DFT results

trigonal NbMoSi₂C₄ (space group P3m1), Ta_{Mo} defect, 1 of 4 replaced; DFT-PBEsol; substitution energy -1.0 eV
1T-titanium disulphide, Pd_{Ti} defect, 1 of 9 replaced; DFT-r2SCAN (remark: doubtful: it includes the strain energy of another functional's geometry); substitution energy 4.2 eV
hexagonal Ti₄SnSiN₂ (space group P6̄m2), P_{N} defect, 1 of 8 replaced; DFT-HSE06; substitution energy 2.6 eV
cubic TiRh₃ (space group Pm3̄m), Sr_{Rh} defect, 1 of 24 replaced; r2SCAN+SOC (remark: doubtful: it includes the strain energy of another functional's geometry); substitution energy 3.6 eV